| Compound | Space group | Theory | Maximum long-time d-shell magnetic moment in the paramagnetic phase [Bohr magnetons] | Highest instantaneous on-site magnetic moment of the d electrons [Bohr magnetons] |
|---|---|---|---|---|
| trigonal V<sub>3</sub>NbHf<sub>2</sub>N<sub>6</sub> | P3m1 | PBEsol+DMFT | 1.863 | 2.387 |